First-principles data

Task: estimate the HSE06 hybrid DFT result for polar orthorhombic (Pca21) ZrO2 with Bi on 12.5% of the cation sites and compensating vacancies on 3.12% of the O sites (zero external stress, one Zr28Bi4O62 SQS supercell, one domain, index 1 for the long axis and 3 for the polar axis, pointing along P relative to fluorite) (remark: not checked against measurements).
Answer: effective piezoelectric coefficient d33,f of a clamped film along c -4.91 pm/V

Q: What does DFT-LDA give for Ce-doped polar orthorhombic Hf0.5Zr0.5O2 (Pca2₁) with Ce on 12.5% of cation sites (biaxially strained (-2%) (111) film, one Hf14Zr14Ce4O64 special quasi-random supercell, monodomain state, direction 1 the long axis and direction 3 the polar axis, with P measured from fluorite) (remark: not checked against measurements)?
A: The out-of-plane d33,f of a substrate-clamped film is -3.35 pm/V.